{"compound": "titanium dichloride (TiCl2)", "space_group": "Fmm2, No. 42", "method": "HSE06+D3", "lattice parameter along the a axis [angstrom]": 3.221, "unit-cell parameter b [angstrom]": 12.82, "c [angstrom]": 5.568, "volumetric mass density [g/cm3]": 3.431, "⟨dNN⟩ [angstrom]": 2.434, "measured": "TiCl2 (CdI2 type, high-temperature modification, P-3m1): density 3.15 g/cm³ (powder, X-ray density)"}
{"compound": "TiCoAgAl", "space_group": "I-4m2, No. 119", "method": "r2SCAN meta-GGA", "lattice parameter along the a axis [angstrom]": 3.922, "c [angstrom]": 7.447, "volumetric mass density [g/cm3]": 7.006, "⟨dNN⟩ [angstrom]": 2.704}
{"compound": "MgCu2SiS4", "space_group": "I-42m, No. 121", "method": "DFT (PBEsol)", "lattice parameter along the a axis [angstrom]": 5.376, "c [angstrom]": 10.12, "volumetric mass density [g/cm3]": 3.495, "⟨dNN⟩ [angstrom]": 2.218, "measured": "MgCu2SiS4 (phase not stated): density 3.392 g/cm³ (X-ray density, orthorhombic)"}
{"compound": "Ta5VCo10", "space_group": "Immm, No. 71", "method": "DFT (PBEsol)", "lattice parameter along the a axis [angstrom]": 6.727, "unit-cell parameter b [angstrom]": 7.687, "c [angstrom]": 7.697, "volumetric mass density [g/cm3]": 12.89, "⟨dNN⟩ [angstrom]": 2.453, "shortest V–neighbor distance in the first coordination shell [angstrom]": 2.366}